With SG4, we obtain for the (100) surface plane of CuGe2LaNi (space group No. 119) (8.3 Å slab) a computed band gap Eg of 0.00 eV.
With r2SCAN meta-GGA, we obtain for BaLa2Cu (space group P-3m1) a mean atomic volume of 39.2 Å³ per atom.
Calculations on In5AsSb4 (space group Imm2) with PET-OMat-S+D3(BJ) (machine-learned potential) yield a Debye temperature (elastic) of 187.7 K.
Calculations on Ga5Mn2Ti (space group No. 139) with DFT (PBEsol) yield a mean atomic volume of 13.9 Å³ per atom.
With SevenNet-0 (machine-learned potential), we obtain for substitutional zinc on the manganese site in Au2Mn (space group No. 62) (1 of 8 replaced) (remark: doubtful: it relaxed to a cell whose proportions differ from the given one's by over 8%) a substitution energy of -0.37 eV.
With PET-OMat-S (machine-learned potential), we obtain for ordered Sr0.5Ca0.5Mg2Ag4 (space group No. 123) a ΔEf of -0.26 eV per atom.
Calculations on the (010) surface plane of IrPTe (space group No. 31) (19.6 Å slab) with r2SCAN meta-GGA yield a surface energy γ of 1.31 J/m^2.
With r2SCAN meta-GGA, we obtain for substitutional boron on the copper site in beta-CCuNS (space group No. 186) (1 of 8 replaced) a net spin magnetisation per cell of 2 μ_B and a largest single-site spin moment (m_max) of 0.258 μ_B.